First-principles data

| crystal | symmetry | system | theory | cleavage energy [J/m²] |
|---|---|---|---|---|
| InOBr | Pmmn | sheet, 2 layers | rev-vdW-DF2 | 0.22 |
| BiSb3Te6 | Cm | sheet, 1 layer | PBE+D3(BJ) | 0.66 |
| trigonal ordered InTe$_{0.5}$Se$_{0.5}$ | P3m1 | 2D slab, N = 2 layers | PET-MAD-S 1.6+D3(BJ) (machine-learned potential) | 0.30 |
| trigonal ordered GaSe$_{0.5}$S$_{0.5}$ | P3m1 | 2D slab, N = 3 layers | PET-MAD-S 1.6+D3(BJ) (machine-learned potential) | 0.32 |